DFT results

hybrid DFT (HSE06) gives Rb2SnO3 in Cmcm a calculated smallest direct gap of 3.93 eV and a calculated band gap with SOC of 3.93 eV.

hybrid DFT (HSE06) gives TlCl in Pnma a calculated smallest direct gap of 3.19 eV and a calculated band gap with SOC of 3.01 eV. Measurements on TlCl (CsCl structure, Pm-3m) find a smallest direct gap of 3.41 eV (4.2 K, X6+ to X6-). Measurements on TlCl (cubic, Pm-3m) find a band gap of 3.2 eV.

hybrid DFT (HSE06) gives NaLiZnGa2Te5 in P212121, orthorhombic a calculated smallest direct gap of 2.03 eV.

hybrid DFT (HSE06) predicts that SiP2O7 in P63/m, hexagonal has a calculated smallest direct gap of 8.22 eV.

hybrid DFT (HSE06) predicts that SrLaTaO4F2 in P-1, triclinic has a calculated smallest direct gap of 6.07 eV.

hybrid DFT (HSE06) predicts that AlTaO4 in I41md, tetragonal has a calculated smallest direct gap of 4.35 eV, a density of 7.32 g/cm^3 and an energy relative to the most stable decomposition products of 52 meV atom⁻¹. In the lab, AlTaO4 (alumotantite, Pbcn) shows a density of 7.47 g/cm³.

r2SCAN+rVV10 predicts that BaMg2Ga2N4 in P4/m, tetragonal has a calculated smallest direct gap of 2.17 eV.

hybrid DFT (HSE06) predicts that Ba3TiO5 in I4/mcm, tetragonal has a calculated smallest direct gap of 4.17 eV and a calculated band gap with SOC of 4.15 eV.